Simulation summary

crystal; symmetry; functional; remark; result
Mg6NiO8; Fm-3m; hybrid DFT (HSE06); -; theoretical band gap 3.31 eV
triclinic Sm2Hg2W3O12(SO4); #1; r2SCAN+rVV10; -; "shear modulus 26 GPa; Young's modulus 69 GPa"
rhombohedral FeTiN2; #166; DFT (r2SCAN); -; "largest atomic moment 3.50 μB; magnetisation 0.00 T; size of the spin polarisation at Fermi level 0.00 %; lead of parallel spins over the best other order -38 meV per magnetic atom"
BeCN2; I-4m2; r2SCANh; without LO-TO splitting; top optical phonon 2171 cm-1